| Compound | Space group | System | Functional | Remark | Result |
|---|---|---|---|---|---|
| HfZrO4 | Pc | C on O's site next to Mg on Hf's site, polar orthorhombic phase, Hf and Zr in alternate (001) planes, charge -1, spin 1/2, on the O site with 2 Hf and 1 Zr at a mean 2.11 Å, about C1 symmetry, nucleus: O with 1 C at 1.40 Å, 1 Mg at 2.01 Å and 1 Zr at 2.14 Å, 1.4 Å from the atom with the most spin | PBEsol on HSE06 geometries | - | isotropic ¹⁷O hyperfine constant A_iso -7.20 MHz; ¹⁷O dipolar hyperfine coupling T (A∥ = a_iso + 2T) -21.5 MHz; electric quadrupole interaction constant eQV_zz/h of O-17 -6.85 MHz; spin-up minus spin-down electron count in the atom's Voronoi cell 0.132 electrons |
| monoclinic HfO2 | P21/c | La on Hf's site next to S on O's site, charge 0, spin 1/2, on the O site with 3 Hf at a mean 2.08 Å, about C1 symmetry, nucleus: O with 3 Hf at 2.06 to 2.24 Å and 1 S at 2.32 Å, 2.32 Å from the atom with the most spin | DFT-HSE06 | this charge is never the stable one | isotropic ¹⁷O hyperfine constant A_iso -59.0 MHz; ¹⁷O dipolar hyperfine coupling T (A∥ = a_iso + 2T) -49.9 MHz; electric quadrupole interaction constant eQV_zz/h of O-17 -3.44 MHz; EFG asymmetry parameter η 0.26; spin-up minus spin-down electron count in the atom's Voronoi cell 0.296 electrons; site-projected net spin of s character (PAW sphere) 0.009 electrons |
| m-zirconium oxide | - | Ti–Ga defect pair (Ti_Zr–Ga_Zr), charge 0, spin 1/2, about C1 symmetry, nucleus: O with 1 Ga at 1.92 Å, 1 Ti at 2.02 Å and 1 Zr at 2.13 Å, 2.49 Å from the atom with the most spin | DD-PBE0 on HSE06 geometries | a lower, rearranged state exists | isotropic ¹⁷O hyperfine constant A_iso -14.1 MHz; ¹⁷O dipolar hyperfine coupling T (A∥ = a_iso + 2T) -10.4 MHz; electric quadrupole interaction constant eQV_zz/h of O-17 4.03 MHz; spin-up minus spin-down electron count in the atom's Voronoi cell 0.060 electrons |
| alpha-aluminium oxide | - | Rh interstitial defect (Rh_i), charge +2, spin 1/2, about Ci symmetry, nucleus: O with 4 Al at 1.88 to 2.08 Å and 1 Rh at 2.16 Å, 2.16 Å from the atom with the most spin, mean of 2 alike | r2SCAN on HSE06 geometries | in a test radical the isotropic part was over 25% off the all-electron value | isotropic ¹⁷O hyperfine constant A_iso -91.1 MHz; ¹⁷O dipolar hyperfine coupling T (A∥ = a_iso + 2T) -21.6 MHz |
| rock salt magnesia | - | Mg-site Li (Li_Mg), charge 0, spin 1/2, about C4v symmetry, nucleus: O with 6 Mg at 2.08 to 2.14 Å, 2.94 Å from the atom with the most spin, mean of 4 alike | PBEsol on HSE06 geometries | HSE06, which gave the structure, may spread the hole too far | isotropic ¹⁷O hyperfine constant A_iso -1.07 MHz; ¹⁷O dipolar hyperfine coupling T (A∥ = a_iso + 2T) -5.69 MHz; electric quadrupole interaction constant eQV_zz/h of O-17 -0.66 MHz; spin-up minus spin-down electron count in the atom's Voronoi cell 0.036 electrons |
| monoclinic gallia | - | In–Be defect pair (In_Ga–Be_Ga), charge +1, spin 1, on the Ga site with 4 O at a mean 1.84 Å and the Ga site with 6 O at a mean 2.00 Å, about C1 symmetry, nucleus: O with 1 Be at 1.76 Å, 1 Ga at 2.16 Å and 1 In at 2.26 Å, with the most spin | PBEsol on HSE06 geometries | - | isotropic ¹⁷O hyperfine constant A_iso -13.3 MHz; ¹⁷O dipolar hyperfine coupling T (A∥ = a_iso + 2T) -40.4 MHz; electric quadrupole interaction constant eQV_zz/h of O-17 -6.68 MHz; spin-up minus spin-down electron count in the atom's Voronoi cell 0.656 electrons |
| rutile SnO2 | P42/mnm | Mn on Sn's site, charge -1, spin 2, about C2h symmetry, nucleus: O with 1 Mn at 1.95 Å and 2 Sn at 2.07 to 2.08 Å, 1.95 Å from the atom with the most spin, mean of 2 alike | PBEsol on HSE06 geometries | - | isotropic ¹⁷O hyperfine constant A_iso 0.26 MHz; ¹⁷O dipolar hyperfine coupling T (A∥ = a_iso + 2T) 1.99 MHz; electric quadrupole interaction constant eQV_zz/h of O-17 6.49 MHz; spin-up minus spin-down electron count in the atom's Voronoi cell 0.017 electrons |
| α-quartz silicon dioxide | - | Si-site Cd (Cd_Si), charge +1, spin 3/2, about C1 symmetry, nucleus: O with 1 Si at 1.67 Å and 1 Cd at 2.36 Å, 2.78 Å from the atom with the most spin, mean of 2 alike | r2SCAN on HSE06 geometries | a lower, rearranged state exists; in a test radical the isotropic part was over 25% off the all-electron value | isotropic ¹⁷O hyperfine constant A_iso -32.2 MHz; ¹⁷O dipolar hyperfine coupling T (A∥ = a_iso + 2T) -41.0 MHz |